Simulation summary

[r2SCAN+rVV10] monoclinic (P21/c) ZrO2 with Ba on 3.12% of the cation sites and compensating vacancies on 1.56% of the O sites, clamped to the polar phase's (001) plane at +3% biaxial strain, in its own lowest orientation, one quasi-random Zr31BaO63 cell: average dynamical charge of Ba, Born (transverse) = 2.90 e, average dynamical charge of Zr, Born (transverse) = 5.28 e, average dynamical charge of O, Born (transverse) = -2.64 e
[r2SCAN+rVV10] Hf0.5Zr0.5O2 in the tetragonal P42/nmc structure with Ba replacing 3.12% of the cations, charge-balanced by vacancies on 1.56% of the O sites, clamped to the polar phase's (001) plane at +3% biaxial strain, in its own lowest orientation, one quasi-random Zr16Hf15BaO63 cell (remark: the tetragonal cell is distorted, and is tetragonal only on average): average dynamical charge of Ba, Born (transverse) = 2.78 e, average dynamical charge of Hf, Born (transverse) = 5.21 e, average dynamical charge of Zr, Born (transverse) = 5.28 e, average dynamical charge of O, Born (transverse) = -2.62 e
[r2SCAN+rVV10] barium-doped HfO2, monoclinic P21/c polymorph, 3.12% cation-site substitution, 1.56% of O sites vacant as compensation, clamped to the polar phase's (001) plane at -2% biaxial strain, in its own lowest orientation, one quasi-random Hf31BaO63 cell: average dynamical charge of Ba, Born (transverse) = 2.91 e, average dynamical charge of Hf, Born (transverse) = 5.13 e, average dynamical charge of O, Born (transverse) = -2.57 e